CuZnH3 (Pm-3m), at 3 GPa | r2SCAN+D3(BJ) | electronic density of states at the Fermi level N(E$_{F}$) 0.170 states/eV per atom
CrNb$_{3}$N$_{4}$ (Imm2, no. 44), (010)-plane biaxial strain: -1.5% | r2SCAN meta-GGA | electronic density of states at the Fermi level N(E$_{F}$) 0.333 states/eV per atom | total energy per atom referenced to zero strain 10.67 meV atom⁻¹ | average in-plane stress (σ$_{xx}$ + σ$_{yy}$)/2 (tensile > 0) -11.45 GPa
CoMgTe$_{2}$ (P-4m2, no. 115) | revPBE (remark: not the ground state) | electronic density of states at the Fermi level N(E$_{F}$) 0.186 states/eV per atom | average band velocity magnitude at E$_{F}$ 1.136 10⁵ m/s
TiZrSi$_{2}$ (Pmc2$_{1}$, no. 26) | DFT (PBE) (remark: doubtful) | electronic density of states at the Fermi level N(E$_{F}$) 0.275 states/eV per atom